First-principles data

amorphous InGaZnO$_{4}$ generated with a cooling rate of 270 K/ps, O atom (bonded to 3 Ga and 1 Zn; 3.10 Å from the defect) at interstitial H (charge -1; as a hydroxyl; nearest metals Zn at 2.5 Å, Ga at 2.8 Å, In at 2.9 Å, Zn at 3.0 Å and Ga at 3.1 Å) / LAK on r²SCAN geometries (remark: such values missed their lab check; a learned potential made the glass; metals trap two of the electrons, and in HSE06 such forms are almost never as stable as charge +1; includes a lasting rearrangement of the glass) / ¹⁷O NMR quadrupolar coupling parameter C_Q: 3.33 MHz
In-Zn-O in the amorphous phase (In:Zn at. ratio 1:3), O atom (bonded to 1 In and 3 Zn; 2.57 Å from the defect) at interstitial H (charge -1; as H on metal; nearest metals Zn at 1.7 Å, Zn at 1.7 Å, Zn at 2.5 Å, Zn at 2.7 Å and Zn at 2.8 Å) / HSE06 on r²SCAN geometries (remark: such values missed their lab check; a learned potential made the glass; usually not the lowest form at this charge) / ¹⁷O NMR quadrupolar coupling parameter C_Q: -2.21 MHz
amorphous In-Ga oxide (In:Ga = 1:1), O atom (bonded to 2 In and 1 Ga; 3.00 Å from the defect) at interstitial H (charge -1; as a hydroxyl; nearest metals Ga at 2.5 Å, Ga at 2.5 Å, Ga at 2.5 Å, In at 2.5 Å and Ga at 3.1 Å) / HSE06 on r²SCAN geometries (remark: such values missed their lab check; a learned potential made the glass; metals trap two of the electrons, and in HSE06 such forms are almost never as stable as charge +1; includes a lasting rearrangement of the glass) / ¹⁷O NMR quadrupolar coupling parameter C_Q: 4.71 MHz
a-InGaZnO (In:Ga:Zn = 4:2:3), O atom (bonded to 2 In and 1 Zn; 2.38 Å from the defect) at an O vacancy holding one H (charge -1; as H on metal; the missing O was bonded to 3 In and 1 Zn; nearest metals In at 1.9 Å, In at 2.2 Å, In at 2.2 Å, In at 2.4 Å and Zn at 2.9 Å) / LAK on r²SCAN geometries (remark: such values missed their lab check; a learned potential made the glass; it may ionize in a larger cell; metals trap two of the electrons, and in HSE06 such forms are almost never as stable as charge +1) / ¹⁷O NMR quadrupolar coupling parameter C_Q: 4.72 MHz
a-InGaZnO (In:Ga:Zn = 1:3:2), O atom (bonded to 1 In, 1 Ga and 1 Zn; 3.25 Å from the defect) at interstitial H (charge -1; as H on metal; nearest metals Ga at 1.6 Å, Zn at 2.0 Å, Ga at 2.6 Å, Ga at 2.9 Å and Ga at 3.0 Å) / HSE06 on r²SCAN geometries (remark: such values missed their lab check; a learned potential made the glass; usually not the lowest form at this charge) / ¹⁷O NMR quadrupolar coupling parameter C_Q: 5.49 MHz
a-InGaZnO (In:Ga:Zn = 3:1:2), O atom (bonded to 1 In, 1 Ga and 1 Zn at 1.82 to 2.25 Å), quenched sample no. 4, free of defects / HSE06 on r²SCAN geometries (remark: such values missed their lab check; a learned potential made the glass) / ¹⁷O NMR quadrupolar coupling parameter C_Q: 5.38 MHz
In-Ga-O in the amorphous phase (In:Ga at. ratio 1:2), O atom (bonded to 2 In and 2 Ga; 2.79 Å from the defect) at interstitial H (charge -1; as H on metal; nearest metals In at 1.8 Å, In at 2.0 Å, Ga at 2.8 Å, In at 3.0 Å and In at 3.6 Å) / HSE06 on r²SCAN geometries (remark: such values missed their lab check; a learned potential made the glass; usually not the lowest form at this charge; includes a lasting rearrangement of the glass) / ¹⁷O NMR quadrupolar coupling parameter C_Q: 3.14 MHz
a-InGaZnO (In:Ga:Zn = 2:1:1), O atom (bonded to 1 In and 2 Ga; 3.56 Å from the defect) at an O vacancy (charge 0; the missing O was bonded to 3 In and 1 Ga; nearest metals In at 1.5 Å, In at 1.9 Å, Ga at 2.4 Å, In at 2.8 Å and Zn at 3.2 Å) / LAK on r²SCAN geometries (remark: such values missed their lab check; a learned potential made the glass; includes a lasting rearrangement of the glass) / ¹⁷O NMR quadrupolar coupling parameter C_Q: 3.45 MHz
amorphous In-Ga-Zn oxide (In:Ga:Zn = 1:1:4), O atom (bonded to 2 In and 2 Zn at 1.98 to 2.32 Å), defect-free, quenched sample 3 / r2SCAN (remark: such values missed their lab check; a learned potential made the glass) / ¹⁷O NMR quadrupolar coupling parameter C_Q: 1.64 MHz / asymmetry η$_{Q}$ of the quadrupole coupling tensor: 0.65
a-InGaZnO (In:Ga:Zn = 2:1:2), O atom (bonded to 1 In, 2 Ga and 1 Zn; 3.74 Å from the defect) at an O vacancy (charge +2; the missing O was bonded to 2 In, 1 Ga and 1 Zn; nearest metals Ga at 2.1 Å, Zn at 2.4 Å, In at 2.4 Å, In at 2.6 Å and Ga at 3.2 Å) / r2SCAN (remark: such values missed their lab check; a learned potential made the glass) / ¹⁷O NMR quadrupolar coupling parameter C_Q: -2.52 MHz / asymmetry η$_{Q}$ of the quadrupole coupling tensor: 0.73
In-Ga-O in the amorphous phase (In:Ga at. ratio 1:5), O atom (bonded to 3 Ga at 1.84 to 1.95 Å) (the lower in coupling of 2 such), quenched sample no. 2, free of defects / HSE06 on r²SCAN geometries (remark: such values missed their lab check; a learned potential made the glass) / ¹⁷O NMR quadrupolar coupling parameter C_Q: 4.98 MHz
Ga-Zn-O in the amorphous phase (Ga:Zn at. ratio 1:1), O atom (bonded to 4 Zn; 2.76 Å from the defect) at interstitial H (charge -1; as H on metal; nearest metals Zn at 1.7 Å, Zn at 1.8 Å, Ga at 2.5 Å, Zn at 3.1 Å and Ga at 3.3 Å) / LAK on r²SCAN geometries (remark: such values missed their lab check; a learned potential made the glass; usually not the lowest form at this charge) / ¹⁷O NMR quadrupolar coupling parameter C_Q: 1.04 MHz
In-Ga-O in the amorphous phase (In:Ga at. ratio 2:1), O atom (bonded to 2 In and 1 Ga; 3.92 Å from the defect) at interstitial H (charge +1; as a hydroxyl; nearest metals Ga at 2.5 Å, Ga at 2.6 Å, In at 2.7 Å, In at 2.8 Å and In at 2.9 Å) / LAK on r²SCAN geometries (remark: such values missed their lab check; a learned potential made the glass) / ¹⁷O NMR quadrupolar coupling parameter C_Q: 4.66 MHz
amorphous Ga-Zn oxide (Ga:Zn = 5:1), O atom (bonded to 2 Ga and 2 Zn; 2.83 Å from the defect) at an O vacancy holding one H (charge +1; as H on metal; the missing O was bonded to 3 Ga; nearest metals Ga at 2.0 Å, Ga at 2.4 Å, Ga at 2.5 Å, Ga at 3.1 Å and Zn at 3.5 Å) / HSE06 on r²SCAN geometries (remark: such values missed their lab check; a learned potential made the glass) / ¹⁷O NMR quadrupolar coupling parameter C_Q: -3.60 MHz
amorphous In-Ga-Zn oxide (In:Ga:Zn = 1:1:2), O atom (bonded to 1 Ga and 2 Zn; 3.18 Å from the defect) at interstitial H (charge -1; as a hydroxyl; nearest metals Zn at 2.3 Å, Zn at 2.4 Å, In at 2.5 Å, Ga at 2.6 Å and Ga at 2.8 Å) / r2SCAN (remark: such values missed their lab check; a learned potential made the glass; it may ionize in a larger cell; metals trap two of the electrons, and in HSE06 such forms are almost never as stable as charge +1; the sign means little, as η is near 1) / ¹⁷O NMR quadrupolar coupling parameter C_Q: 3.84 MHz / asymmetry η$_{Q}$ of the quadrupole coupling tensor: 0.91
amorphous In-Ga-Zn oxide (In:Ga:Zn = 5:1:3), O atom (bonded to 3 In and 1 Zn; 3.81 Å from the defect) at interstitial H (charge +1; as a hydroxyl; nearest metals Zn at 2.2 Å, Ga at 2.5 Å, In at 2.7 Å, In at 2.7 Å and In at 2.7 Å) / HSE06 on r²SCAN geometries (remark: such values missed their lab check; a learned potential made the glass; the structure isn't a minimum in HSE06) / ¹⁷O NMR quadrupolar coupling parameter C_Q: -1.66 MHz